Computed values

Crystal & Symmetry & Case & Method & Remark & Magnetization M [μ_B/atom] \\
\hline
WCo & R-3m, no. 166 & (11-20) surface, 8.0 Å film & DFT-PBEsol & - & 0.3 \\
Mn2ReCdGe2 & Cccm, no. 66 & - & hybrid DFT (HSE06) & - & 1.2 \\
Co2BiO6 & P-31m, no. 162 & (11-20) surface, 9.7 Å film & DFT-PBEsol & - & 0.2 \\
HfFePtAl & F-43m & (110) surface, 6.6 Å film & mBEEF & doubtful & 0.5 \\
MnFe4 & Fmmm, no. 69 & (010) surface, 7.8 Å film & DFT (r2SCAN) & doubtful & 2.2 \\
Co2TlSe2 & I4/mmm, no. 139 & (101) surface, 3.6 Å film & DFT (LDA) & doubtful & 0.0 \\
MgLa2MnO6 & R-3, no. 148 & (11-20) surface, 5.5 Å film & r2SCAN+rVV10 & - & 0.3 \\
HfNbNi2Si4 & P4mm, no. 99 & - & hybrid DFT (HSE06) & doubtful & 0.2 \\
VCoPtPd & I-4m2, no. 119 & (100) surface, 5.6 Å film & DFT (r2SCAN) & doubtful: the cells may be in different spin or electronic states, so their differences needn't come from the stated change & 0.7 \\
BaCu3O4 & Cmmm, no. 65 & - & DFT-PBEsol & - & 0.1 \\
Fe2PtNi & I4/mmm, no. 139 & - & DFT (LDA) & - & 1.6 \\
Pb2RuBiO6 & P2_1/c, no. 14 & (001) surface, 16.6 Å film & DFT-PBEsol & not the ground state & 0.3 \\
YFeGe2 & R-3m, no. 166 & - & DFT (r2SCAN) & not the ground state & 0.5 \\
Sc3HfCu2 & P4mm & (110) surface, 9.0 Å film & DFT (r2SCAN) & - & 0.2 \\
Fe12Ir2AlSn & P2/m, no. 10 & - & hybrid DFT (HSE06) & - & 2.3 \\
HfVSn2O8 & Immm, no. 71 & - & DFT (r2SCAN) & - & 0.1 \\
Co3Ni2O8 & C2/m, no. 12 & - & vdW-DF & - & 0.4 \\
Ru2Co3 & C2/m, no. 12 & (100) surface, 3.6 Å film & mBEEF & - & 1.8 \\
RuCo5Ni & R3m, no. 160 & (11-20) surface, 3.8 Å film & DFT-PBEsol & - & 1.4 \\
U3Fe2PtGa3 & P-6, no. 174 & - & DFT (LDA) & - & 0.2 \\
Mn3Ge & Pm-3m, no. 221 & (311) surface, 5.4 Å film & DFT-PBEsol & doubtful & 0.9 \\
Ni3Fe & P4/nmm, no. 129 & (100) surface, 3.7 Å film & hybrid DFT (HSE06) & - & 1.5 \\
V2Sn3Te10 & C2/m & - & MVS & - & 0.2 \\
TbIr2B2 & Fddd, no. 70 & (100) surface, 8.7 Å film & DFT-PBEsol & - & 1.2 \\